- TaTi<sub>2</sub>Sb [P4<sub>2</sub>/mmc], Hf substitutional on Ta, 1 in 8: r²SCAN+SOC ΔE<sub>sub</sub> -0.10 eV